formula & space group & method & remark & result \\
\hline
monoclinic SrGeS₂ & C2/m & r2SCAN+rVV10 & - & E_f -1.35 eV/atom \\
monoclinic CaAgO₂ & C2/m & r2SCAN & - & 4d-projected local density of states at the Fermi level per eV per silver atom 0.038; 3d-projected local density of states at the Fermi level per eV per calcium atom 0.002; 2p-projected local density of states at the Fermi level per eV per oxygen atom 0.026 \\
AgMnVO4 & Pnma & r2SCAN+U & - & b-axis hole effective mass 2.2 mₑ \\
tetragonal Ca₃MgZn₄ & P4/mmm & r2SCAN & - & average atomic basin volume of calcium from Bader analysis 15.2 Å^3; average atomic basin volume of magnesium from Bader analysis 7.7 Å^3; average atomic basin volume of zinc from Bader analysis 31.8 Å^3 \\
monoclinic C₅H₃BrN₂S & P2₁/c & r2SCAN+rVV10 & - & average Bader charge of C 0.32 e; average Bader charge of H 0.26 e; average Bader charge of N -1.31 e; average Bader charge of S 0.29 e; average Bader charge of Br -0.03 e \\
rhombohedral Y₃Ni₈Pt & R3m & r2SCAN & - & E_f -0.40 eV/atom \\
hexagonal Y₃Mg₂Pd₃ & P6₃/mcm & r2SCAN & metallic, and in good metals electrons carry most of the heat & bulk modulus divided by modulus of rigidity 2.70; compressional wave velocity 4.00 km/s; vt 1.99 km/s; mean sound speed 2.23 km/s; T_Debye 238 K; theoretical minimum κL 0.57 W/mK \\
orthorhombic TlClO₄ & Pnma & r2SCAN & - & O 2p electron count per atom (filled states) 4.7; band center ε_2p − E_VBM of occupied O states -2.86 eV \\
tetragonal Ca₄YS₅ & I4/mmm & r2SCAN & metallic, and in good metals electrons carry most of the heat & bulk modulus divided by modulus of rigidity 1.45; compressional wave velocity 6.60 km/s; vt 3.96 km/s; mean sound speed 4.38 km/s; T_Debye 461 K; theoretical minimum κL 1.0 W/mK \\
monoclinic Mg₂RhSi₂ & C2/m & r2SCAN & metallic, and in good metals electrons carry most of the heat & bulk modulus divided by modulus of rigidity 2.16; compressional wave velocity 6.33 km/s; vt 3.39 km/s; mean sound speed 3.78 km/s; T_Debye 441 K; theoretical minimum κL 1.1 W/mK \\
rhombohedral Zn₂FeV₃O₈ & R3̄m & r2SCAN+U & - & zinc electric field gradient (Vzz) 1.21 ×10²¹ V/m²; EFG asymmetry parameter η at the Zn site 0.00; magnitude of e²qQ/h at the Zn site 3.56 MHz; highest zero-field quadrupole resonance frequency of the Zn nuclei 1.07 MHz; iron electric field gradient (Vzz) 0.036 ×10²¹ V/m²; EFG asymmetry parameter η at the Fe site 0.00 \\
tetragonal La₂TiPt₃Ge₄ & P4̄m2 & r2SCAN & - & optical reflectivity R at 450 nm 44 %; optical reflectivity R at 550 nm 51 %; optical reflectivity R at 633 nm 54 %; optical reflectivity R at 650 nm 55 % \\